First-principles data

Formula	Symmetry	Case	Theory	Remark	Result
Hf2FeIn	P4/mmm	-	HSE12	without LO-TO splitting	highest zone-center phonon 224 cm⁻¹
Pt6NiBi	P4/mmm	-	LDA	-	magnetic moment 0.1 μB per atom
Ca2IrO4	P4/mmm	-	r²SCAN	doubtful: a missing or small moment may come from starting with too little spin, or none	formation energy -2.0 eV per atom
Zr2Cu2GeSiSb2	P-4m2	-	r²SCAN	-	volume 19 Å³ per atom
K4LiCuAsSb	Cm	-	GGA-PBEsol	-	formation energy -0.4 eV per atom
36H-SiC	-	-2.25% biaxial strain parallel to (0001), zero out-of-plane strain	r²SCAN	-	energy relative to the unstrained cell 21.81 meV/atom; mean in-plane stress, positive in tension -15.80 GPa
PuRu2Si2	Fmmm	-	GGA-PBEsol	not the ground state	density of states within about 0.4 eV of the Fermi level 1.762 states/eV per atom; largest spin moment on one atom 4.874 μB
NbRh2Co	P4/mmm	-	LDA	-	volume 13 Å³ per atom
C10H10Cl2ZnN6O2	P-1	-	rVV10	-	lowest optical phonon at the zone centre (negative if imaginary) 30.71 cm⁻¹
BaHfPb2O6	F-43m	-	r²SCAN	-	formation energy -2.4 eV per atom
LuAlH6	R-3m	under 6 GPa	LDA	doubtful	hole mass (harmonic mean over directions) 0.356 m_e
Cu2Ni	P-3m1	-	r²SCAN	-	formation energy 0.0 eV per atom
W2Au	C2/m	-	HSE	-	formation energy 0.4 eV per atom
Cr2OSBr2	Pmmn	at 0.5 GPa	LDA	doubtful: the gap is so narrow that the bands may be crossed or inverted	calculated band gap 0.0 eV
Ga2In4AsSb5	Pmm2	-	optB88-vdW	doubtful: it includes the strain energy of another functional's geometry	formation energy -0.1 eV per atom
YbI2	Pnma	in the EuI2 lattice	GGA-PBEsol	-	bulk modulus 9 GPa